## CuP2VSe6 [C2]
rSCAN results
remark: doubtful: it includes the strain energy of another functional's geometry
energy of formation: -0.35 eV per atom

## TaRu2Ag [Fm-3m]
PBE results
volume: 15.7 Å³ per atom

## orthorhombic MnFePtNi [Pmmm], ε_biax = +1% in the (100) plane
revPBE results
remark: not the ground state
net moment: 1.59 μB per atom

## rock salt TiN [Fm-3m]
LDA results
density of states within about 0.2 eV of the Fermi level: 0.395 states/eV per atom
mean Fermi velocity: 7.407 10⁵ m/s